Calculated properties

compound & symmetry & method & result \\
\hline
hexagonal CoAu$_{3}$ & P$\bar{6}$m2, no. 187 & DFT-r2SCAN & V/N 16.3 Å³/atom \\
tetragonal Ba$_{3}$Bi$_{4}$O$_{12}$ & P4/mmm, no. 123 & DFT-r2SCAN & volumetric mass density 7.63 g/cm³; energy above the lowest-energy combination of other phases 9 meV/atom; cohesive energy per atom 4.35 eV/atom; total DOS at the Fermi energy 0.08 per eV per atom \\
Si2TeS3 & P2221 & r²SCAN+rVV10 & net magnetic moment μ 0.00 Bohr magnetons per atom \\
rhombohedral SrZrN$_{2}$ & R$\bar{3}$m, no. 166 & DFT-HSE06 & calculated bandgap 1.16 eV \\
rhombohedral MnAl$_{2}$GeO$_{6}$ & R3, no. 146 & r²SCAN+U & net magnetic moment μ 0.00 Bohr magnetons per atom \\
Tl2AlTa2VO10 & Pna21 & DFT-r2SCAN & bulk elastic modulus 59 GPa \\
LiBaInTe2 & R3m & DFT-r2SCAN & V/N 37.3 Å³/atom \\
tetragonal Hg$_{3}$CdS$_{4}$ & I$\bar{4}$2m, no. 121 & r²SCAN+rVV10 & volumetric mass density 6.87 g/cm³; energy above the lowest-energy combination of other phases 35 meV/atom; cohesive energy per atom 2.33 eV/atom \\